Relaxed structures from a DFT study of these cases:
- an O vacancy near the interface of amorphous HfO2 on amorphous InGaZnO4
- an O vacancy with added S near the interface of amorphous HfO2 on amorphous InGaZnO4

They can include metastable forms and reference structures, such as a clean host or a free molecule. Learned potentials proposed many of the starting structures, and made any amorphous part.

A periodic cell (Ga20Hf40In20O159SZn20, charge +5, net moment 1 μB), relaxed in r2SCAN:
260
Lattice="11 0 0 0 11 0 0 0 26.3517" pbc="T T T"
O 7.929 1.047 0.075
O 6.064 8.379 0.133
In 1.731 9.279 0.271
O 4.402 5.664 0.431
O 5.223 0.071 0.484
Ga 0.805 4.314 0.71
O 3.445 8.229 0.69
O 10.271 5.521 0.766
Zn 5.229 2.016 1.034
In 9.608 2.053 0.965
O 0.205 7.875 1.189
O 7.643 9.763 1.541
Zn 6.939 7.474 1.631
O 7.14 5.404 1.736
In 4.84 9.565 1.839
In 1.891 0.995 1.945
In 9.696 9.497 1.917
O 0.779 10.214 1.911
O 0.71 2.783 1.963
O 1.773 5.351 1.978
Zn 7.276 0.589 2.068
O 3.636 2.146 2.212
Ga 8.984 5.477 2.162
In 3.639 6.533 2.168
O 6.602 2.399 2.415
O 8.714 7.404 2.4
O 9.195 3.635 2.629
Ga 0.681 6.774 2.604
O 9.286 0.775 2.672
O 5.295 7.739 2.822
Zn 2.877 3.771 2.854
O 3.234 10.435 2.89
Zn 6.145 4.188 2.969
O 2.077 7.735 3.289
O 5.835 10.881 3.409
O 4.434 4.839 3.484
O 10.402 5.901 3.646
Ga 1.669 9.579 3.61
Zn 4.253 1.001 3.733
In 0.038 3.808 3.759
Zn 8.123 2.465 3.872
O 10.339 9.23 3.978
O 1.264 0.6 4.119
In 10.216 0.346 4.592
O 1.904 3.954 4.556
In 9.049 7.572 4.561
In 5.729 7.331 4.792
Ga 6.83 10.438 4.848
O 7.398 6.069 4.911
O 7.29 8.723 5.022
O 6.767 3.289 5.064
O 8.172 0.718 5.213
O 10.174 2.604 5.187
O 3.763 1.914 5.423
O 3.848 6.531 5.365
O 2.085 9.391 5.468
In 3.609 4.43 5.589
In 2.048 0.63 6.094
Zn 5.517 2.102 6.099
Ga 7.13 4.734 6.138
Ga 2.942 7.912 6.122
O 5.947 0.08 6.359
O 9.847 7.578 6.52
O 10.996 10.786 6.502
O 4.736 8.453 6.677
Zn 0.352 8.843 6.739
Ga 10.699 3.081 6.879
Ga 7.871 1.043 7.043
O 5.478 4.92 7.022
O 0.077 4.798 7.378
O 1.779 7.456 7.45
O 8.36 4.897 7.506
Ga 4.864 10.099 7.479
O 1.049 1.949 7.6
Ga 9.774 6.103 7.559
O 6.579 2.205 7.737
O 3.05 4.203 7.66
Zn 5.289 6.864 7.655
O 3.158 10.739 7.737
O 9.289 2.2 7.77
Zn 1.739 5.615 8.039
O 8.563 10.666 8.039
In 10.506 0.514 8.47
O 6.921 7.269 8.644
Zn 2.32 2.677 8.836
Ga 4.689 4.303 8.756
O 0.531 9.631 8.847
In 7.648 9.098 8.866
In 7.949 3.397 9
O 5.801 10.192 9.077
O 4.379 6.174 9.245
Ga 2.343 9.955 9.244
O 10.138 6.815 9.313
Zn 5.661 1.185 9.386
O 4.215 2.574 9.439
O 3.625 8.723 9.832
O 6.278 4.402 9.967
O 1.967 5.504 10.044
Ga 10.772 8.462 10.061
O 7.272 1.832 10.29
Ga 2.991 7.003 10.389
O 2.328 0.274 10.473
O 10.15 1.07 10.48
In 6.148 6.476 10.469
O 9.067 9.244 10.527
O 9.228 3.985 10.571
O 1.646 2.775 10.736
Ga 9.567 5.764 10.72
O 1.323 8.012 10.946
Ga 4.718 9.738 11.02
O 5.138 0.477 11.323
In 8.394 0.481 11.337
Ga 1.359 4.441 11.375
O 8.105 6.642 11.35
Zn 0.759 0.768 11.506
In 3.521 1.793 11.464
Zn 6.376 2.953 11.637
O 6.045 8.449 11.554
O 4.151 6.407 11.914
O 10.869 5.389 12.023
O 4.691 3.399 12.404
In 8.159 8.503 12.351
In 9.653 3.195 12.485
O 0.396 10.055 12.506
O 3.521 9.285 12.589
Ga 1.665 8.736 12.668
O 7.867 2.157 12.886
Ga 3.781 4.891 12.955
O 2.059 4.114 13.146
Zn 4.885 7.883 13.122
O 7.874 10.457 13.053
O 0.094 1.892 13.214
S 7.064 5.574 13.268
O 2.827 1.104 13.375
O 1.734 7.004 13.444
O 9.733 7.808 13.658
O 7.033 7 13.836
Hf 10.9 6.172 14.008
O 9.706 4.473 14.127
Zn 10.77 10.804 14.068
Zn 3.287 10.431 14.216
Hf 1.745 2.393 14.382
O 6.896 4.624 14.454
Hf 7.626 0.996 14.669
O 4.064 5.459 14.708
O 1.835 9.043 14.855
O 4.66 8.09 15.021
O 9.33 0.08 15.286
Hf 2.78 7.255 15.297
Zn 8.736 7.976 15.298
O 5.958 2.333 15.375
O 0.987 0.46 15.593
O 1.192 5.905 15.648
O 8.723 2.438 15.726
O 3.398 2.755 15.704
Hf 5.141 4.128 15.785
O 9.599 6.279 15.806
O 6.419 10.857 15.781
Hf 8.659 4.428 15.93
O 3.896 10.485 16.022
O 0.762 2.923 16.127
Hf 5.569 9.161 16.549
Hf 10.322 1.412 16.614
Hf 4.824 1.148 16.665
O 7.53 8.386 16.663
Hf 1.211 9.726 16.804
O 6.884 4.976 16.895
O 2.442 7.973 17.146
O 10.659 8.238 17.089
Hf 0.097 6.228 17.344
O 9.965 4.454 17.439
Hf 2.246 3.349 17.515
O 4.371 4.196 17.596
O 5.051 7.544 17.808
O 10.52 10.689 17.752
O 6.052 1.607 18.135
O 3.506 1.879 18.21
Hf 8.994 8.912 18.206
O 1.695 5.146 18.338
O 2.246 10.346 18.329
O 9.475 1.977 18.361
Hf 6.508 6.34 18.352
O 5.112 10.084 18.365
O 7.982 10.536 18.652
O 1.093 2.361 18.813
Hf 3.503 8.624 19.033
O 8.127 7.249 19.095
Hf 5.196 3.16 19.311
O 10.571 6.122 19.322
Hf 10.22 3.657 19.361
Hf 9.704 0.437 19.719
O 5.771 5.219 19.708
O 1.663 7.895 19.739
Hf 2.583 0.826 19.785
Hf 6.401 0.316 19.856
O 9.983 9.141 19.93
O 8.639 4.633 20.186
O 6.866 2.505 20.282
Hf 1.408 5.913 20.34
O 4.6 1.331 20.425
O 0.593 0.186 20.599
O 4.292 7.55 20.55
O 3.137 9.983 20.605
O 9.806 2.226 20.826
O 4.043 3.831 20.811
O 0.524 4.143 20.866
Hf 9.245 6.486 20.914
O 8.164 0.223 21.034
Hf 0.726 9.164 21.135
O 6.045 9.887 21.418
O 2.319 1.962 21.494
Hf 4.645 5.715 21.637
O 0.125 7.014 21.701
Hf 7.707 3.561 21.78
O 8.02 7.758 21.845
Hf 0.458 2.274 22.014
O 2.547 5.977 21.971
O 6.54 5.201 22.202
Hf 4.226 9.238 22.287
Hf 4.177 2.348 22.399
Hf 7.954 9.724 22.417
O 2.11 8.696 22.585
O 10.137 9.525 22.578
O 8.96 5.354 22.666
O 4.103 0.221 22.868
O 6.246 2.49 22.906
O 5.089 7.356 23.047
O 4.171 4.299 23.233
O 8.847 2.785 23.303
O 0.626 0.794 23.502
Hf 7.238 6.68 23.53
Hf 1.561 6.958 23.475
O 0.524 3.407 23.62
O 8.543 0.028 24.046
O 7.218 8.724 24.088
O 3.304 2.112 24.35
Hf 9.703 4.391 24.403
Hf 10.422 10.385 24.435
O 4.013 9.246 24.506
O 6.156 0.31 24.59
Hf 7.368 1.983 24.588
O 0.12 5.997 24.558
O 2.966 6.333 24.712
Hf 4.166 0.22 24.912
O 5.927 5.855 24.89
O 0.647 8.589 24.911
Hf 1.236 2.006 25.075
O 8.582 6.337 25.056
Hf 3.961 4.313 25.206
Hf 4.61 7.405 25.325
O 8.156 3.67 25.546
O 5.534 3.07 25.785
Hf 7.289 10 25.8
O 10.694 3.239 25.93
Hf 10.187 7.245 25.852
O 9.309 9.184 25.918
O 10.852 0.698 25.985
O 2.225 3.673 26.048
O 2.421 0.341 26.152
Zn 6.727 4.751 26.308

A periodic cell (Ga20Hf40In20O159SZn20, charge +6), relaxed in r2SCAN:
260
Lattice="11 0 0 0 11 0 0 0 26.3517" pbc="T T T"
O 7.931 1.061 0.075
O 6.055 8.395 0.135
In 1.713 9.293 0.284
O 4.401 5.675 0.421
O 5.218 0.085 0.498
Ga 0.779 4.317 0.709
O 3.432 8.243 0.685
O 10.254 5.528 0.769
Zn 5.204 2.031 1.029
In 9.611 2.041 0.978
O 0.181 7.88 1.203
O 7.65 9.771 1.539
Zn 6.921 7.467 1.62
O 7.127 5.406 1.708
In 4.827 9.569 1.84
In 9.682 9.467 1.938
O 0.756 10.217 1.935
In 1.875 0.999 1.957
O 0.681 2.78 1.965
O 1.757 5.357 1.97
Zn 7.252 0.589 2.063
In 3.616 6.544 2.143
O 3.615 2.156 2.221
Ga 8.966 5.479 2.163
O 6.563 2.393 2.425
O 8.683 7.397 2.421
O 9.172 3.645 2.636
Ga 0.666 6.773 2.616
O 9.242 0.816 2.719
Zn 2.852 3.791 2.838
O 5.276 7.734 2.814
Zn 6.117 4.192 2.908
O 3.223 10.444 2.895
O 2.068 7.734 3.292
O 5.83 10.868 3.425
O 4.428 4.847 3.482
Ga 1.673 9.578 3.621
Zn 4.258 1.011 3.726
O 10.39 5.903 3.662
In 0.006 3.798 3.771
Zn 8.105 2.441 3.857
O 10.297 9.214 4.004
O 1.239 0.582 4.141
O 1.879 3.959 4.542
In 10.19 0.326 4.614
In 9.023 7.548 4.584
In 5.702 7.276 4.768
O 7.381 6.025 4.912
Ga 6.81 10.398 4.867
O 7.249 8.676 5.049
O 6.776 3.219 5.096
O 10.155 2.592 5.21
O 8.161 0.653 5.266
O 3.745 1.912 5.427
O 3.839 6.494 5.408
O 2.075 9.371 5.482
In 3.598 4.38 5.568
In 2.025 0.618 6.101
Zn 5.503 2.062 6.105
Ga 7.114 4.685 6.128
Ga 2.927 7.889 6.137
O 5.925 0.045 6.385
O 10.972 10.744 6.528
O 9.8 7.556 6.572
O 4.714 8.424 6.71
Zn 0.327 8.808 6.745
Ga 10.656 3.061 6.907
O 5.467 4.876 7.027
Ga 7.834 1.002 7.077
O 0.017 4.774 7.455
O 8.31 4.879 7.529
O 1.743 7.429 7.456
Ga 4.827 10.073 7.49
O 1.01 1.924 7.616
O 3.018 4.141 7.634
Ga 9.717 6.082 7.606
Zn 5.289 6.816 7.63
O 3.126 10.732 7.748
O 6.537 2.169 7.768
O 9.247 2.174 7.798
Zn 1.731 5.569 7.984
O 8.507 10.647 8.136
In 10.475 0.481 8.473
Ga 4.646 4.271 8.73
O 6.88 7.219 8.748
Zn 2.297 2.629 8.845
In 7.591 9.063 8.924
O 0.49 9.594 8.9
In 7.899 3.391 9.006
O 5.746 10.162 9.11
O 4.269 6.143 9.175
Ga 2.308 9.948 9.247
Zn 5.629 1.174 9.397
O 9.941 6.813 9.418
O 4.188 2.567 9.462
O 3.581 8.702 9.836
O 6.238 4.436 9.991
O 1.878 5.483 10.006
Ga 10.729 8.449 10.133
O 7.218 1.861 10.31
Ga 2.887 6.994 10.338
O 2.335 0.261 10.483
O 10.13 1.005 10.485
In 5.93 6.474 10.476
O 9.169 3.931 10.636
O 9.003 9.128 10.611
O 1.636 2.742 10.755
Ga 9.576 5.67 10.774
O 1.279 7.962 10.984
Ga 4.713 9.73 10.989
O 5.141 0.461 11.338
In 8.351 0.524 11.341
Ga 1.363 4.414 11.363
Zn 0.755 0.746 11.495
In 3.528 1.782 11.49
O 6.08 8.415 11.539
Zn 6.38 2.987 11.675
O 8.039 6.322 11.852
O 4.09 6.437 11.853
O 10.882 5.379 12.031
O 4.691 3.426 12.415
In 8.19 8.58 12.483
O 0.396 10.03 12.501
In 9.691 3.172 12.556
O 3.526 9.315 12.579
Ga 1.684 8.739 12.681
O 7.899 2.156 12.882
Ga 3.773 4.926 12.929
O 2.062 4.147 13.142
S 6.988 5.909 13.067
Zn 4.849 7.923 13.117
O 7.833 10.515 13.068
O 0.128 1.828 13.203
O 2.851 1.128 13.411
O 1.826 7.011 13.46
O 9.809 7.811 13.639
O 7.526 4.79 13.875
O 7.051 7.18 13.884
Hf 0.021 6.16 14.018
Zn 10.815 10.82 14.069
O 10.095 4.335 14.227
Zn 3.309 10.446 14.241
Hf 1.743 2.421 14.389
O 4.162 5.532 14.643
Hf 7.655 1.014 14.671
O 1.864 9.055 14.868
O 4.678 8.17 15.018
O 9.346 0.06 15.282
O 6.015 2.433 15.301
Hf 2.84 7.295 15.33
Zn 8.947 8.076 15.369
O 1.007 0.461 15.598
O 8.764 2.448 15.701
O 3.412 2.795 15.68
O 1.289 5.903 15.674
O 9.704 6.292 15.736
Hf 5.155 4.176 15.753
Hf 8.782 4.448 15.833
O 6.42 10.926 15.783
O 3.925 10.534 16.053
O 0.789 2.904 16.158
Hf 4.84 1.226 16.603
Hf 10.338 1.401 16.617
O 6.914 5.072 16.578
O 7.582 8.435 16.626
Hf 5.621 9.202 16.567
Hf 1.228 9.746 16.82
O 10.643 8.255 17.045
O 2.435 7.984 17.172
Hf 0.145 6.247 17.346
O 9.975 4.495 17.421
Hf 2.261 3.361 17.524
O 4.428 4.21 17.546
O 5.075 7.518 17.735
O 10.542 10.693 17.763
O 6.053 1.6 18.099
O 3.529 1.9 18.192
Hf 6.547 6.316 18.223
Hf 8.996 8.921 18.221
O 9.502 1.991 18.349
O 1.718 5.157 18.349
O 2.275 10.364 18.329
O 5.166 10.016 18.419
O 7.998 10.554 18.643
O 1.124 2.377 18.829
O 8.122 7.236 19.047
Hf 3.527 8.614 19.036
Hf 5.234 3.154 19.296
O 10.588 6.146 19.308
Hf 10.247 3.67 19.352
O 5.886 5.16 19.578
Hf 9.715 0.452 19.723
O 1.659 7.92 19.74
Hf 2.607 0.836 19.781
Hf 6.403 0.297 19.854
O 9.981 9.14 19.938
O 8.669 4.631 20.175
O 6.891 2.483 20.264
O 4.614 1.335 20.418
Hf 1.423 5.938 20.352
O 4.282 7.455 20.478
O 0.609 0.188 20.593
O 3.174 9.979 20.602
O 9.829 2.235 20.812
O 4.086 3.857 20.789
O 0.535 4.162 20.863
Hf 9.247 6.492 20.898
O 8.174 0.218 21.03
Hf 0.725 9.172 21.143
O 6.046 9.89 21.423
O 2.335 1.98 21.489
Hf 4.639 5.723 21.64
O 0.124 7.022 21.699
Hf 7.713 3.568 21.761
O 8.023 7.766 21.828
Hf 0.472 2.289 22.013
O 2.544 5.982 21.991
O 6.541 5.218 22.16
Hf 4.223 9.278 22.312
Hf 4.186 2.364 22.4
Hf 7.96 9.725 22.416
O 2.115 8.71 22.587
O 10.139 9.529 22.582
O 8.956 5.363 22.651
O 4.11 0.244 22.878
O 6.255 2.502 22.895
O 5.073 7.376 23.028
O 4.167 4.306 23.23
O 8.863 2.786 23.273
O 0.625 0.804 23.502
Hf 7.239 6.688 23.513
Hf 1.556 6.972 23.485
O 0.531 3.418 23.62
O 8.543 0.037 24.045
O 7.213 8.728 24.081
O 3.298 2.126 24.352
Hf 9.701 4.396 24.386
Hf 10.424 10.39 24.438
O 4.014 9.27 24.511
O 6.155 0.32 24.598
Hf 7.388 1.978 24.567
O 0.119 6.001 24.56
O 2.963 6.347 24.716
Hf 4.166 0.244 24.931
O 5.922 5.876 24.869
O 0.646 8.596 24.918
O 8.581 6.346 25.04
Hf 1.23 2.014 25.079
Hf 3.941 4.322 25.206
Hf 4.609 7.42 25.314
O 8.136 3.683 25.499
O 5.509 3.089 25.79
Hf 10.179 7.247 25.849
Hf 7.293 10.005 25.799
O 10.672 3.239 25.927
O 9.303 9.185 25.908
O 10.853 0.696 25.991
O 2.209 3.681 26.057
O 2.417 0.352 26.167
Zn 6.716 4.755 26.277

A periodic cell (Ga20Hf40In20O159SZn20, charge +5, net moment 1 μB), relaxed in r2SCAN:
260
Lattice="11 0 0 0 11 0 0 0 26.3517" pbc="T T T"
O 7.93 1.048 0.072
O 6.063 8.38 0.131
In 1.727 9.28 0.274
O 4.396 5.664 0.428
O 5.227 0.066 0.482
Ga 0.797 4.311 0.709
O 3.442 8.231 0.682
O 10.267 5.518 0.759
Zn 5.224 2.012 1.025
In 9.607 2.045 0.968
O 0.196 7.872 1.185
O 7.646 9.761 1.538
Zn 6.932 7.457 1.62
O 7.136 5.394 1.723
In 4.842 9.558 1.834
In 1.886 0.988 1.946
In 9.692 9.484 1.917
O 0.77 10.211 1.914
O 0.704 2.775 1.961
O 1.768 5.347 1.973
Zn 7.268 0.58 2.068
O 3.633 2.136 2.207
Ga 8.978 5.468 2.153
In 3.629 6.534 2.162
O 6.597 2.388 2.404
O 8.707 7.394 2.389
O 9.19 3.63 2.627
Ga 0.672 6.768 2.599
O 9.27 0.786 2.689
Zn 2.872 3.766 2.834
O 5.292 7.729 2.812
O 3.233 10.428 2.881
Zn 6.145 4.175 2.952
O 2.067 7.736 3.269
O 5.837 10.864 3.417
O 4.437 4.828 3.474
O 10.397 5.892 3.641
Ga 1.678 9.572 3.613
Zn 4.254 0.989 3.727
In 0.03 3.797 3.761
Zn 8.127 2.433 3.862
O 10.318 9.214 3.977
O 1.259 0.57 4.126
O 1.903 3.933 4.538
In 10.21 0.32 4.6
In 9.035 7.551 4.552
In 5.71 7.295 4.779
O 7.385 6.034 4.864
Ga 6.824 10.405 4.858
O 7.269 8.685 5.034
O 6.763 3.237 5.057
O 8.169 0.674 5.235
O 10.169 2.575 5.181
O 3.812 6.537 5.319
O 3.757 1.878 5.421
O 2.097 9.37 5.475
In 3.608 4.429 5.56
In 2.048 0.6 6.099
Zn 5.506 2.063 6.106
Ga 7.119 4.702 6.094
Ga 2.949 7.897 6.153
O 5.947 0.04 6.379
O 9.838 7.55 6.509
O 10.986 10.749 6.511
O 4.75 8.405 6.72
Zn 0.346 8.812 6.738
Ga 10.688 3.044 6.877
O 5.46 4.922 6.964
Ga 7.856 1.007 7.059
O 0.062 4.766 7.357
O 8.343 4.886 7.461
O 1.765 7.426 7.458
Ga 4.868 10.065 7.501
O 1.033 1.912 7.604
O 3.033 4.142 7.62
Ga 9.767 6.074 7.551
O 6.568 2.176 7.744
Zn 5.343 6.829 7.682
O 3.165 10.712 7.741
O 9.274 2.176 7.777
Zn 1.733 5.564 8.004
O 8.539 10.631 8.075
In 10.487 0.481 8.477
Ga 4.65 4.265 8.695
Zn 2.311 2.602 8.848
O 6.925 7.206 8.794
In 7.64 9.06 8.92
O 0.541 9.618 8.868
In 7.949 3.426 8.977
O 5.802 10.16 9.11
O 4.286 6.147 9.187
O 10.086 6.817 9.299
Ga 2.352 9.964 9.264
Zn 5.678 1.192 9.413
O 4.197 2.542 9.435
O 6.219 4.407 9.836
O 3.621 8.708 9.842
O 1.88 5.492 10.006
Ga 10.777 8.433 10.06
O 7.243 1.934 10.322
Ga 2.905 6.993 10.347
O 2.344 0.305 10.46
O 10.116 1.054 10.478
In 5.964 6.404 10.509
O 9.163 4.102 10.587
O 9.068 9.169 10.553
O 1.648 2.752 10.749
Ga 9.55 5.873 10.817
O 1.308 7.999 10.976
Ga 4.767 9.702 11.001
O 5.178 0.438 11.331
In 8.338 0.58 11.374
Ga 1.348 4.419 11.359
Zn 0.759 0.822 11.482
In 3.577 1.791 11.476
Zn 6.427 3.177 11.645
O 6.12 8.356 11.583
O 4.052 6.404 11.858
O 10.887 5.37 12.057
O 7.205 5.495 12.162
O 4.684 3.469 12.385
In 8.295 8.54 12.421
In 9.636 3.28 12.503
O 0.447 10.113 12.505
O 3.538 9.3 12.576
Ga 1.664 8.752 12.695
O 7.869 2.213 12.907
Ga 3.722 4.921 12.978
Zn 4.811 7.877 13.098
O 7.914 10.493 13.065
O 0.08 1.938 13.212
O 2.031 4.117 13.151
O 2.859 1.127 13.376
S 6.586 5.983 13.48
O 1.794 7.014 13.463
O 9.932 7.925 13.7
O 7.444 7.153 13.943
Hf 10.95 6.192 14.032
Zn 10.765 10.854 14.049
O 9.694 4.536 14.137
Zn 3.311 10.45 14.21
Hf 1.74 2.391 14.382
O 6.857 4.845 14.451
Hf 7.643 1.053 14.683
O 3.99 5.452 14.751
O 1.866 9.069 14.856
O 4.705 8.082 15.016
O 9.346 0.129 15.294
Hf 2.808 7.277 15.326
O 5.984 2.395 15.37
Zn 8.888 8.071 15.359
O 1.001 0.498 15.583
O 8.736 2.495 15.732
O 3.412 2.756 15.711
O 1.221 5.93 15.67
Hf 5.143 4.163 15.799
O 9.644 6.319 15.819
O 6.425 10.907 15.776
Hf 8.66 4.493 15.915
O 3.923 10.499 16.02
O 0.773 2.961 16.121
Hf 5.608 9.186 16.546
Hf 4.826 1.183 16.644
Hf 10.334 1.461 16.624
O 7.569 8.449 16.665
Hf 1.216 9.764 16.799
O 6.883 5.001 16.913
O 10.656 8.279 17.083
O 2.432 8 17.164
O 9.969 4.488 17.432
Hf 0.114 6.259 17.356
Hf 2.252 3.369 17.514
O 4.37 4.214 17.605
O 5.055 7.551 17.78
O 10.536 10.731 17.754
O 6.043 1.618 18.128
O 3.505 1.897 18.213
Hf 8.993 8.936 18.223
O 1.701 5.162 18.349
O 2.26 10.37 18.322
O 9.464 2.007 18.362
Hf 6.503 6.356 18.371
O 5.138 10.072 18.378
O 7.992 10.566 18.656
O 1.082 2.377 18.796
Hf 3.512 8.639 19.026
O 8.124 7.273 19.104
Hf 5.195 3.168 19.312
O 10.572 6.145 19.326
Hf 10.218 3.684 19.353
Hf 9.707 0.466 19.72
O 5.765 5.228 19.718
O 1.664 7.912 19.741
Hf 2.586 0.842 19.786
Hf 6.402 0.325 19.855
O 9.991 9.168 19.938
O 8.635 4.652 20.18
O 6.868 2.514 20.275
Hf 1.412 5.93 20.345
O 4.601 1.338 20.425
O 4.298 7.555 20.537
O 0.596 0.208 20.601
O 3.136 9.995 20.602
O 9.804 2.251 20.824
O 4.043 3.837 20.814
O 0.522 4.16 20.864
Hf 9.249 6.497 20.921
O 8.168 0.237 21.038
Hf 0.733 9.183 21.136
O 6.048 9.897 21.417
O 2.319 1.978 21.494
Hf 4.647 5.721 21.638
O 0.128 7.028 21.705
Hf 7.713 3.566 21.775
O 8.021 7.766 21.847
Hf 0.457 2.29 22.013
O 2.552 5.99 21.974
O 6.542 5.205 22.204
Hf 4.228 9.247 22.284
Hf 4.179 2.355 22.401
Hf 7.957 9.734 22.415
O 2.115 8.708 22.586
O 10.14 9.533 22.58
O 8.964 5.359 22.663
O 4.102 0.228 22.866
O 6.251 2.495 22.901
O 5.09 7.362 23.042
O 4.172 4.304 23.233
O 8.855 2.788 23.296
O 0.622 0.804 23.5
Hf 7.236 6.687 23.529
Hf 1.559 6.97 23.476
O 0.528 3.416 23.622
O 8.544 0.036 24.045
O 7.218 8.732 24.085
O 3.302 2.116 24.35
Hf 9.703 4.394 24.402
Hf 10.422 10.389 24.435
O 4.017 9.251 24.501
O 6.156 0.315 24.587
Hf 7.375 1.982 24.58
O 0.118 6.002 24.554
O 2.964 6.338 24.71
Hf 4.166 0.224 24.911
O 5.924 5.862 24.888
O 0.647 8.593 24.91
Hf 1.235 2.007 25.075
O 8.579 6.339 25.054
Hf 3.954 4.316 25.206
Hf 4.607 7.408 25.321
O 8.152 3.672 25.534
O 5.526 3.073 25.782
Hf 10.183 7.247 25.847
Hf 7.287 10.003 25.797
O 10.687 3.234 25.928
O 9.307 9.186 25.911
O 10.855 0.696 25.988
O 2.22 3.673 26.05
O 2.421 0.341 26.152
Zn 6.721 4.746 26.297
